DFT results

Within DFT-HSE06, delafossite CuO2Rh in R-3m is found to have a highest Γ-point phonon frequency without LO–TO splitting (HSE06) of 712 cm-1, a maximum IR mode intensity calculated with HSE06 of 1265 km/mol per formula unit, a volume-normalized sum of all IR mode intensities calculated with HSE06 of 33.88 km/mol per Å³, a fraction of the total IR intensity in the strongest line (HSE06) of 80 % and a strongest IR-active phonon frequency from the HSE06 hybrid functional of 576 cm-1.

Within DFT-HSE06, Ag2F6Pt in P-31m is found to have a highest Γ-point phonon frequency without LO–TO splitting (HSE06) of 591 cm-1, a maximum IR mode intensity calculated with HSE06 of 1009 km/mol per formula unit, a volume-normalized sum of all IR mode intensities calculated with HSE06 of 13.32 km/mol per Å³, a fraction of the total IR intensity in the strongest line (HSE06) of 55 % and a strongest IR-active phonon frequency from the HSE06 hybrid functional of 537 cm-1.

Within DFT-HSE06, KTbTe4 in P4/nbm is found to have a highest Γ-point phonon frequency without LO–TO splitting (HSE06) of 187 cm-1, an absolute Raman efficiency of the dominant line above 50 cm⁻¹ at the HSE06 level of 28835.0 10⁻⁹ per cm and steradian, a HSE06 Raman efficiency summed over all non-longitudinal modes above 50 cm⁻¹ of 48180.6 10⁻⁹ per cm and steradian, a strongest-peak-to-total Raman area ratio A_peak/A_total (HSE06) of 60 % and a frequency of the highest-intensity Raman-active mode at the HSE06 level of 176 cm-1.

Within HSE06+D3, AlSbSe3 in Cmc21 is found to have a highest Γ-point phonon frequency without LO–TO splitting (HSE06) of 422 cm-1, an absolute Raman efficiency of the dominant line above 50 cm⁻¹ at the HSE06 level of 5292.4 10⁻⁹ per cm and steradian, a strongest-peak-to-total Raman area ratio A_peak/A_total (HSE06) of 27 %, a HSE06 Raman efficiency summed over all non-longitudinal modes above 50 cm⁻¹ of 19860.4 10⁻⁹ per cm and steradian and a frequency of the highest-intensity Raman-active mode at the HSE06 level of 202 cm-1.

Ga2InN3 in Cmc21 was studied in DFT-HSE06, where its highest Γ-point phonon frequency without LO–TO splitting (HSE06) equals 680 cm-1, its maximum IR mode intensity calculated with HSE06 equals 1709 km/mol per formula unit, its volume-normalized sum of all IR mode intensities calculated with HSE06 equals 75.19 km/mol per Å³ and its fraction of the total IR intensity in the strongest line (HSE06) equals 30 %.

Within HSE06+D3, I3LiSn in Cmc21 is found to have a highest Γ-point phonon frequency without LO–TO splitting (HSE06) of 242 cm-1, a fraction of the total IR intensity in the strongest line (HSE06) of 22 %, a maximum IR mode intensity calculated with HSE06 of 257 km/mol per formula unit and a volume-normalized sum of all IR mode intensities calculated with HSE06 of 6.87 km/mol per Å³.

Li3O16Ti6Zn3 in P21 was studied in DFT-HSE06, where its highest Γ-point phonon frequency without LO–TO splitting (HSE06) equals 745 cm-1, its maximum IR mode intensity calculated with HSE06 equals 2449 km/mol per formula unit, its volume-normalized sum of all IR mode intensities calculated with HSE06 equals 100.65 km/mol per Å³, its fraction of the total IR intensity in the strongest line (HSE06) equals 8 % and its strongest IR-active phonon frequency from the HSE06 hybrid functional equals 316 cm-1.

GaInS3 in Cmc21 was studied in HSE06+D3, where its highest Γ-point phonon frequency without LO–TO splitting (HSE06) equals 407 cm-1, its fraction of the total IR intensity in the strongest line (HSE06) equals 21 %, its maximum IR mode intensity calculated with HSE06 equals 374 km/mol per formula unit, its volume-normalized sum of all IR mode intensities calculated with HSE06 equals 16.83 km/mol per Å³ and its strongest IR-active phonon frequency from the HSE06 hybrid functional equals 266 cm-1.